DFT results

vdW-DF2 run on orthorhombic Cu-Fe-Co-Sn compound CuFeCoSn2 (Pmma) finished: formation energy = 0.16 eV per atom
LDA run on orthorhombic Sc-Ni-Pt-Au compound ScNi2Pt2Au (Imm2) finished: density of states within about 0.4 eV of the Fermi level = 0.870 states/eV per atom